Calculated properties

tetragonal CoNiCuAl in P4mm was studied in DFT-PBEsol, where its density equals 7.518 g/cm³, its mean distance to the nearest neighbour equals 2.440 Å, its lattice constant a equals 2.856 Å, its lattice constant c equals 5.638 Å and its mean distance from the Co site to its 14 nearest neighbours equals 2.615 Å.
C8H8Br4 in P21/c (at 2 GPa) was studied in rVV10 (remark: without LO-TO splitting), where its highest zone-center phonon equals 3042 cm-1.
monoclinic Y2CoMnCSi2 in Cm ([001] axis strained uniaxially by -2%) was studied in DFT (r2SCAN), where its lattice constant a equals 10.56 Å, its lattice constant b equals 3.941 Å, its lattice constant c equals 6.616 Å, its density equals 5.587 g/cm³, its mean distance to the nearest neighbour equals 2.142 Å and its shortest distance from Co to its first shell of neighbours equals 1.826 Å.
monoclinic Zr2Ti2CrN5 in Cm (moments aligned ↑↑↓) was studied in sX-LDA, where its magnetic moment equals 0.08 μB/atom.